Calculated properties

MoFeAl6 (space group C2/m), -1.2% biaxial strain in the (100) plane
functional: MACE-MPA-0 (machine-learned potential)
mean atomic volume: 13.8 A^3/atom

CdZnGe2O6 (space group R3)
functional: PBEsol
calculated minimum direct band gap: 2.041 eV

Al5NP4 (space group Imm2), -1.6% uniaxial strain along [010]
functional: PBE
a-axis lattice constant: 3.728 angstrom
b-axis lattice constant: 18.56 angstrom
length of lattice vector c: 5.268 angstrom
ρ_calc: 2.486 g/cm3
average nearest-neighbor distance ⟨dNN⟩: 2.194 angstrom
d_min(N–first shell): 1.928 angstrom

SnCoH3 (space group Cmcm, orthorhombic), [001] axis strained uniaxially by +1.5%
functional: PBE+D3(BJ)
a-axis lattice constant: 3.222 angstrom
b-axis lattice constant: 13.17 angstrom
length of lattice vector c: 4.753 angstrom
ρ_calc: 5.950 g/cm3
average nearest-neighbor distance ⟨dNN⟩: 1.482 angstrom
d_min(Co–first shell): 1.592 angstrom

TiGeO4 (space group P-421m, tetragonal)
functional: PBE
calculated minimum direct band gap: 1.460 eV

AlScBN3 (space group P3m1, trigonal), cell parameters taken from GaAlBN3
functional: GW (G₀W₀@PBE)
calculated band gap Eg: 3.90 eV

Sn6SiO8 (space group P63mc, hexagonal), (0001)-plane biaxial strain: -1.6%
functional: PBEsol
strain energy per atom: 3.028 meV per atom
avg. in-plane stress (+ = tension): -1.502 GPa

VNbO4 (space group Cmmm)
functional: PBEsol
N(E) within ~0.2 eV of EF: 0.592 states/eV per atom
spin polarization near the Fermi level: 84.71 %
maximum local spin moment: 1.290 μB

hcp elemental ruthenium (space group P63/mmc, hexagonal), under an applied pressure of 2 GPa
functional: PBEsol+SOC
N(E) within ~0.2 eV of EF: 0.763 states/eV per atom
⟨vF⟩: 7.032 10⁵ m/s

AlGa2GdO6 (space group Cm, monoclinic)
functional: PBEsol
remark: doubtful
harmonic mean of the directional hole effective masses: 1.681 m_0

GeBi2S2Te2, sheet
functional: RPBE
remark: doubtful
electron affinity (EA): 5.01 eV

hexagonal lanthanum sesquioxide
functional: LDA
remark: doubtful
average electron effective mass: 1.30 m_0